| compound | symmetry | case | theory | remark | result |
|---|---|---|---|---|---|
| surface reaction SiH$_4$(a) → SiH$_3$(a) + H(a) on the Si termination of Mo$_3$Si(110) in the presence of 8.9 preadsorbed Si atoms per nm² | - | A = 1.35 nm² | harmonic transition-state theory on RPBE//rev-vdW-DF2 | the reactant is unbound in this method, so this means little | log10 of the forward rate constant in s⁻¹ (200 °C) 6.4; log10 of the forward rate constant in s⁻¹ (300 °C) 7.2; log10 of the forward rate constant in s⁻¹ (400 °C) 7.7 |
| bixbyite In2O3 | Ia-3 | Ti on In's site next to interstitial O, charge +2, spin 1/2, on the In site with 6 O at a mean 2.19 Å, about C1 symmetry, nucleus: O with 1 O at 1.31 Å, 1 Ti at 2.13 Å and 1 In at 2.27 Å, part of the defect and with the most spin | PBEsol on HSE06 geometries | - | isotropic ¹⁷O hyperfine coupling a -19.8 MHz; axial ¹⁷O hyperfine coupling b (A∥ = a + 2b) -77.4 MHz; net spin on the atom (in its Voronoi cell) 0.451 electrons |
| vanadium on Ti's site in free-standing monolayer TiS3 | - | - | dielectric-dependent range-separated hybrid r²SCAN | - | most stable charge with Fermi level in mid gap 0.00 e; only stable charge 0.00 e |
| aqueous cleavage of the Ti-N bond of Ti(OOH)(OH)2-NHTi(OH)3 (a cluster model of titanium nitride in peroxide) by H2O2 (keeping its O-O bond) | - | microsolvated by 3 extra waters, 1 mol/L etchant, metal binds the entering ligand first | r²SCAN-D4/SMD//B3LYP-D4 | this method missed its lab check; includes the metal's uptake of water; the metal may hold too few waters; forms with a further bridge, which can be much lower, were left out | Gibbs energy of the product complex relative to the separated reactants (25 °C) -119.2 kJ/mol |
| w-aluminum nitride | - | point defect C$_{Al}$, charge 0, Cs symmetry, local vibrational mode: the 3rd highest of 3, mostly of atoms other than the defect's C, in a phonon gap | r2SCAN meta-GGA | its lab check passed, but had no case like this | harmonic wavenumber 600 cm-1 |
| the reaction N2H4* → NH2NH* + H* on Mo(321) precovered with 3.6 N(CH3)2 per nm² | - | 1.11 nm² cell | r²SCAN+rVV10//rev-vdW-DF2 | the same calculation in rev-vdW-DF2 missed its lab check on clean surfaces' barriers | activation barrier from the adsorbed reactant 0.46 eV; reverse activation barrier from the separately adsorbed products 2.09 eV; energy of the transition state less that on the clean surface, both relative to the gas 0.55 eV |
| splitting of the silicon–hydrogen bond of Si(SiH$_3$)$_3$–H (a cluster mimicking silicon) by the F⁻ anion in water | - | plus 4 explicit H2O, etchant conc. 1 M, proceeding associatively | ωB97M-V/C-PCM//B3LYP-D4 | this method missed its lab check | Gibbs energy of the reactant complex relative to the separated reactants (25 °C) 33.4 kJ/mol; Gibbs energy of the first transition state relative to the separated reactants (Si-F forms, 25 °C) 60.9 kJ/mol; Gibbs energy of the intermediate relative to the separated reactants (adduct, 25 °C) 55.1 kJ/mol; Gibbs energy of the second transition state relative to the separated reactants (Si-H breaks and H transfer, 25 °C) 129.2 kJ/mol; Gibbs energy of the product complex relative to the separated reactants (25 °C) -3.4 kJ/mol |
| HfO$_2$ with the monoclinic P21/c structure, Y acceptors on 6.25% of the cation sublattice, O-site vacancies (1.56%) providing charge compensation | - | polar-phase (001) in-plane lattice, ε$_∥$ = -3%, this phase in its lowest-energy epitaxial orientation, single quasirandom Hf$_{30}$Y$_2$O$_{63}$ supercell | HSE06 on r²SCAN+rVV10 geometries | not checked against measurements | energy relative to the polar Pca21 film -42.6 meV per formula unit |
| surface step Al(C$_2$H$_5$)$_3$Cl* → Al(C$_2$H$_5$)$_2$Cl* + C$_2$H$_5$* on aluminum/copper-terminated η2-CuAl(001), cell axes b < c < a | - | - | rev-vdW-DF2 | this method puts whole depositions too far uphill | reaction energy (each species adsorbed separately) -0.74 eV |
| Si$_2$H$_6$ on Si-terminated tetragonal WSi$_2$(112) with 6.4 preadsorbed Br atoms per nm² | - | A = 1.24 nm² | rev-vdW-DF2 | the surface itself rearranges; the layer has a lower arrangement that the search missed | longest Si-H bond length within the adsorbate 1.50 Å; Si-Si bond length within the adsorbate 2.35 Å |
| reaction Ru(CH3)Cp(CO)2* + O* → Ru(CH3)(CO)2* + cyclo[CH(O)CHCHCHCH]* on Ru(0001) | - | - | harmonic transition-state theory on RPBE//rev-vdW-DF2 | a ligand is bound by another atom than usual; only an estimate, as no saddle converged | log10 of the backward rate constant in s⁻¹ (300 °C, per site at unit coverages) 1.6 |
| 2H-tungsten diselenide | - | N$_{Se}$-V$_{Se}$ associate, 2H polytype, experimental lattice, charge -1, C1 symmetry | HSE06 hybrid DFT | the ground state's spin is unsure | mean distance from N to 3 W neighbours (for the defect's N) 2.003 Å |
| (0001) face of alpha-phase Al$_2$O$_3$, hydroxylated to 5.1 terminally bound and 5.1 bridge-bonded OH per nm² | - | Cl atom (bonded to Al of the surface) of reacted SiMe3Cl (split into C3H9Si (on O) and Cl (on Al)), areal coverage of 0.73 per square nanometer | HSE06 ΔSCF on r²SCAN+rVV10 geometries | not checked against measurements; other products may be lower | core-level Cl 2p3/2 binding-energy shift (relative to Cl bonded to Si in gaseous SiMe3Cl) -0.25 eV |
| Hf$_{0.5}$Zr$_{0.5}$O$_2$/SiO$_2$ (IL)/Si(001) | - | Si dangling bond (backed by two Si and one O) (charge 0; spin moment 1 μB; 0.5 Å into the Si from the Si/SiO2 interface at the channel's lower face; nearest its centre are Si at 0.0 Å, O at 1.6 Å and Si at 2.3 Å) in a stack | PBEsol on HSE06 geometries | atoms' shifts narrowly missed their lab check; one small model of the interface | initial-state Si 2p binding-energy shift caused by the defect (one atom 0.0 Å from the defect's centre) 0.11 eV; initial-state O 1s binding-energy shift caused by the defect (one atom 1.6 Å from the defect's centre) 0.09 eV; initial-state Si 2p binding-energy shift caused by the defect (mean over 2 atoms 2.3 Å from the defect's centre) 0.06 eV; initial-state Si 2p binding-energy shift caused by the defect (one atom 3.2 Å from the defect's centre) 0.03 eV; initial-state Si 2p binding-energy shift caused by the defect (one atom 3.6 Å from the defect's centre) 0.02 eV; initial-state Si 2p binding-energy shift caused by the defect (one atom 3.7 Å from the defect's centre) 0.00 eV |
| Cu | Fm-3m | Mn-S pair (Mn on Cu's site and S on Cu's site), 108-site supercell | r2SCAN meta-GGA | this method missed its lab check on indium's pairs in Cu and Ag | binding energy (of the most stable configuration found, positive if they attract) 0.107 eV |
| amorphous In-Ga-Zn oxide (In:Ga:Zn = 1:3:2) | - | O atom (neighbours Ga at 1.82 Å (which has 4 O), Ga at 1.89 Å (5 O), Zn at 1.97 Å (5 O)), defect-free, quenched sample 6, 1 eV broadening, energy scale calibrated to ZnO's measured peak | LAK with a full core hole on r²SCAN geometries | not checked against measurements; a learned potential made the glass | peak cross-section of the O K-edge absorption (1st of 3 peaks) 1.25 Mb; peak cross-section of the O K-edge absorption (2nd of 3 peaks) 0.49 Mb; peak cross-section of the O K-edge absorption (3rd of 3 peaks) 0.60 Mb |